Formula & Space group & System & Method & Enthalpy relative to the I4/mmm phase [meV atom⁻¹] \\
\hline
strontium peroxide (SrO$_2$) & Fm$\bar{3}$m & at 4 GPa & PET-OMat-S (machine-learned potential) & 607.6 \\
Nb$_2$Se$_5$ & P2/m & at 2 GPa & CHGNet 0.3.0 (machine-learned potential) & -302.5 \\